Calculated properties

HSE06 predicts that a neutral In vacancy (site 1 of 5) in In5AlP5As (Pm) (24-atom cell, from the pure elements) (remark: doubtful: it includes the strain energy of another functional's geometry) has a defect formation enthalpy ΔH_f of 3.87 eV.
N12 predicts that a neutral missing O atom (next to 2 Ga and 1 W) in Ga2MnO8W (Cmmm) (24-atom cell, from the pure elements) (remark: doubtful: it includes the strain energy of another functional's geometry) has a defect formation enthalpy ΔH_f of 3.97 eV.
PBEsol gives a neutral Ba vacancy in Ba2Pt3PdGe4 (P-4m2) (30-atom cell, from the pure elements) a defect formation enthalpy ΔH_f of 3.69 eV.
SG4 predicts that neutral H at an interstitial site in Ba6NPd (C2/m) (32-atom cell, from the pure elements) (remark: doubtful: it includes the strain energy of another functional's geometry) has a defect formation enthalpy ΔH_f of -0.61 eV.
PBEsol predicts that a neutral Ba vacancy (next to 9 Ba, 2 In and 2 Mg) in Ba6Mg2In (Fmmm) (27-atom cell, from the pure elements) has a defect formation enthalpy ΔH_f of 1.55 eV.
HSE06 predicts that a neutral missing Hf atom (6-fold site) in Hf2Pd (Fd-3m) (24-atom cell, Pd-rich) (remark: doubtful: it includes the strain energy of another functional's geometry) has a defect formation enthalpy ΔH_f of 2.34 eV.
PBEsol predicts that a neutral missing C atom (site 1 of 3) in C5Zr6 (C2/m) (33-atom cell, C-rich) has a defect formation enthalpy ΔH_f of 2.25 eV.
HSE06 gives a neutral P vacancy (site 2 of 4) in In3Ga2P4As (Cm) (30-atom cell, from the pure elements) (remark: doubtful: it includes the strain energy of another functional's geometry) a defect formation enthalpy ΔH_f of 3.34 eV.
r²SCAN+rVV10 gives a neutral Se-on-Mo antisite in W3MoSe4Te4 (P-6m2) (48-atom cell, from the pure elements) a defect formation enthalpy ΔH_f of 4.64 eV.
PET-OMat-S (machine-learned potential) gives a neutral Ga-on-P antisite (next to 4 In) in In3Ga2P2Sb3 (Cm) (30-atom cell, from the pure elements) a defect formation enthalpy ΔH_f of 1.52 eV.
mBEEF predicts that a neutral missing Y atom (site 2 of 2) in SrTe4Y2 (P2/m) (28-atom cell, from the pure elements) (remark: doubtful: it includes the strain energy of another functional's geometry) has a defect formation enthalpy ΔH_f of 7.01 eV.
PET-OMat-S (machine-learned potential) predicts that a neutral missing Ge atom in GeIn2SnTe4 (P2/m) (32-atom cell, from the pure elements) has a defect formation enthalpy ΔH_f of 0.34 eV.